compound & space group & system & functional & remark & minimum optical phonon frequency ω$_{min}$ at the Γ point (imaginary modes negative) [cm^-1] \\
\hline
AlInNSb & #160 & - & DFT-LDA & - & 67.08 \\
ordered Sn$_{0.25}$Si$_{0.75}$C & #38 & uniaxial strain ε = +0.8% along [100] & GFN1-xTB (tight binding) & - & 139.4 \\
RuAl2 & I4/mmm & at 20 GPa & DFT-LDA & - & 308.1 \\
CuO & P42/mmc & - & DFT-LDA & - & 172.6 \\
NaVO2 & R-3m & - & DFT (PBEsol) & not the ground state & 189.4 \\
PbFCl-type BrCaH & - & - & SevenNet-l3i5+D3(BJ) (machine-learned potential) & - & 80.71 \\
AlBN$_{2}$ & #160 & biaxially strained by -2% in the (0001) plane & DFT (PBEsol) & - & 298.9 \\
MgZnBiI & P3m1 & - & SevenNet-0 (machine-learned potential) & doubtful: it relaxed to a cell whose proportions differ from the given one's by over 8% & 31.54 \\
half-Heusler TiPtGe & F-43m & - & PET-OMat-S (machine-learned potential) & - & 189.7 \\
ferroelectric LiTaO3 & R3c & - & DFT (PBE) & - & 136.9 \\
Al$_{2}$GaLuO$_{6}$ & #146 & - & MACE-MPA-0 (machine-learned potential) & - & 156.5 \\
N$_{3}$RuZr$_{2}$ & #164 & - & PET-OMAD-S (machine-learned potential) & - & 137.6 \\